First-principles data

| formula | space group | case | expt. | functional | calculated band gap [eV] |
|---|---|---|---|---|---|
| MgAlIn2 | I-4m2 | - | - | DFT-HSE06 | 0.0 |
| GeSi7 | R3m | with the lattice vectors of SnSi7 | - | DFT-HSE06 | 1.2 |
| w-boron nitride | - | under +3.38% shear between [1-100] and [11-20] | unstrained BN (phase not stated): band gap 6.4 eV (300 K, indirect) | DFT-HSE06 | 6.4 |
| Na2PbI4 | Cmmm | +2.4% isotropic strain within the (001) plane | - | DD-RSH-CAM | 4.6 |
| YZnPO | P4/nmm | - | - | M06-HF | 5.9 |
| InAl2NAs2 | Cm | at 8 GPa | - | DFT (LDA) | 0.0 |
| Ba2Cu2STeSe | Cm | - | - | TASK | 1.8 |
| RbICl2 | P63/mmc | - | - | r²SCAN+D3(BJ) | 2.5 |
| Cs2NaCaF6 | Fm-3m | under an applied pressure of 6 GPa | - | DFT-r2SCAN | 0.0 |
| Pb2PtS6 | C2/m | - | - | rVV10 | 0.0 |
| SnC (tin carbide) | P42/mnm | under uniaxial strain of +1% in the [001] direction, other dimensions fixed | - | r²SCAN+D3(BJ)-ATM | 1.2 |
| gamma-tellurium dioxide | - | -3.6% axial strain in the [100] direction | unstrained TeO2 (α, P41212): optical gap 3.75 eV | r²SCAN+rVV10 | 3.5 |
| Sr2Li2SiGe | P4mm | - | - | WC | 0.0 |
| ZrO2 (zirconium dioxide) | Pca21 | under +1.2% shear between [001] and [010] | unstrained ZrO2 (phase not stated): band gap 5.8 eV (indirect) | LAK | 4.5 |
| Ge6SiC | R3m | -0.5% axial strain in the [0001] direction | - | DFT-PBEsol | 0.0 |
| PdPtSn2 | Pmn21 | - | - | revTPSS | 0.0 |